Task: estimate the r²SCAN result for the SnCa₂Ba(001) surface (Cmcm, #63) (4.5 Å film).
Answer: electronic density of states near the Fermi level (within about 0.2 eV) 0.979 states/eV per atom

Task: estimate the HISS result for a Fe-on-Ti substitution (Fe_Ti) (6-fold site) in epsilon-titanium(II) oxide (1 in 18).
Answer: highest spin moment of any atom 3.515 μ_B